First-principles data

[ωB97M-V//ωB97X-D3(BJ)] dissociation of SiF2ClBr⁻ into SiFClBr and F⁻ in the gas phase (remark: not checked against measurements): dissociation energy D_0 = 4.05 eV
[ωB97M-V//ωB97X-D3(BJ)] fragmentation of gaseous FeBr2(CO)2⁺ to FeBr(CO)2⁺ and a neutral Br atom (remark: not checked against measurements; a ground state's spin is unsure): dissociation energy D_0 = 1.49 eV
[ωB97M-V//ωB97X-D3(BJ)] the gas-phase dissociation TaCl4(acac)⁻ → TaCl4⁻ + acac, acac: acetylacetonato (remark: not checked against measurements; a ground state's spin is unsure): dissociation energy D_0 = 4.56 eV
[ωB97M-V//ωB97X-D3(BJ)] CrOBr + O⁺ dissociation channel of isolated CrO2Br⁺ (remark: not checked against measurements; unsure, as CCSD(T) disagrees; the double hybrid and the other functionals disagree; a ground state's spin is unsure): dissociation energy D_0 = 7.34 eV
[ωB97M-V//ωB97X-D3(BJ)] dissociation of gaseous Ga(OH)2⁻ into Ga(OH) and OH⁻ (remark: not checked against measurements): dissociation energy D_0 = 2.44 eV
[ωB97M-V//ωB97X-D3(BJ)] gas-phase reaction IrBr⁻ → Ir⁻ + Br (remark: not checked against measurements; includes a large, rough spin-orbit shift; a ground state's spin is unsure): dissociation energy D_0 = 3.48 eV
[ωB97M-V//ωB97X-D3(BJ)] gas-phase dissociation InMe(NMe3)⁺ → InMe + NMe3⁺ (remark: not checked against measurements): dissociation energy D_0 = 1.78 eV
[ωB97M-V//ωB97X-D3(BJ)] gas-phase dissociation MgH(NHMe)⁻ → Mg(NHMe) + H⁻ (remark: not checked against measurements): dissociation energy D_0 = 2.39 eV
[ωB97M-V//ωB97X-D3(BJ)] gas-phase dissociation Ir(acac)(C4H6)⁻ → Ir(acac)⁻ + 1,3-C4H6, acac: acetylacetonato, ligand: butadiene (remark: not checked against measurements; a ground state's spin is unsure): dissociation energy D_0 = 3.50 eV
[ωB97M-V//ωB97X-D3(BJ)] gas-phase dissociation Mo(NtBu)F2⁺ → Mo(NtBu)F⁺ + F (remark: not checked against measurements): dissociation energy D_0 = 4.90 eV
[ωB97M-V//ωB97X-D3(BJ)] Cl-atom loss from the weakly bound gas-phase complex SeCl(NH2)⁻ to give Se(NH2)⁻ (remark: not checked against measurements): dissociation energy D_0 = 3.00 eV
[ωB97M-V//ωB97X-D3(BJ)] the gas-phase dissociation InMe(acac)⁻ → InMe + acac⁻, acac: acetylacetonato (remark: not checked against measurements): dissociation energy D_0 = 1.22 eV
[ωB97M-V//ωB97X-D3(BJ)] reaction OsS⁺(g) → Os⁺(g) + S(g) (remark: not checked against measurements; includes a large, rough spin-orbit shift; a ground state's spin is unsure): dissociation energy D_0 = 3.91 eV
[ωB97M-V//ωB97X-D3(BJ)] gas-phase dissociation C6H5F⁺ → C6H4F (SMILES Fc1[c]cccc1) + H⁺, parent molecule: fluorobenzene (remark: not checked against measurements): dissociation energy D_0 = 9.39 eV
[ωB97M-V//ωB97X-D3(BJ)] the gas-phase dissociation ReO2(NH2)⁺ → ReO(NH2)⁺ + O (remark: not checked against measurements): dissociation energy D_0 = 6.05 eV
[ωB97M-V//ωB97X-D3(BJ)] gas-phase dissociation acnac⁺ (rearranged) → CH3C(O)CHC(CH3)NCH2⁺ + H, parent molecule: the neutral radical of the 4-methylamino-3-penten-2-onato ligand (remark: not checked against measurements): dissociation energy D_0 = 3.97 eV
[ωB97M-V//ωB97X-D3(BJ)] the gas-phase dissociation TaCl4(OH)⁻ → TaCl4⁻ + OH (remark: not checked against measurements; a ground state's spin is unsure): dissociation energy D_0 = 4.81 eV
[ωB97M-V//ωB97X-D3(BJ)] gas-phase dissociation InMeI⁺ → InMe⁺ + I (remark: not checked against measurements): dissociation energy D_0 = 2.34 eV
[ωB97M-V//ωB97X-D3(BJ)] gas-phase dissociation In(hmds)⁺ → In⁺ + hmds, hmds: bis(trimethylsilyl)amido (remark: not checked against measurements): dissociation energy D_0 = 1.63 eV
[ωB97M-V//ωB97X-D3(BJ)] dissociation of gaseous TaF(NH2)⁻ into TaF and NH2⁻ (remark: not checked against measurements; a ground state's spin is unsure): dissociation energy D_0 = 4.52 eV
[ωB97M-V//ωB97X-D3(BJ)] gas-phase dissociation IrMeCl⁺ → IrCl + CH3⁺ (remark: not checked against measurements): dissociation energy D_0 = 3.70 eV
[ωB97M-V//ωB97X-D3(BJ)] fragmentation of gaseous GeH2Cl⁺ to GeHCl⁺ and a neutral H atom (remark: not checked against measurements): dissociation energy D_0 = 3.26 eV
[ωB97M-V//ωB97X-D3(BJ)] gas-phase dissociation Zn(allyl)Cl⁻ → ZnCl + allyl⁻ (remark: not checked against measurements): dissociation energy D_0 = 2.46 eV
[ωB97M-V//ωB97X-D3(BJ)] gas-phase dissociation Hdmap⁺ → CH2NMe2 + CH3CHOH⁺, parent molecule: 1-dimethylamino-2-propanol (remark: not checked against measurements): dissociation energy D_0 = 2.43 eV